Q: What does hybrid DFT (HSE06) give for Ag₂O (argentous oxide) [P4₂/nnm] ((001) biaxial strain, ε_∥ = -0.8%)?
A: The calculated max. energy gap near E_F is 1.210 eV and the calculated HOMO-LUMO energy gap ΔE_HL is 1.210 eV.
Measurements on unstrained Ag2O (Pn-3m) find a band gap of 1.4 eV (direct, approximate).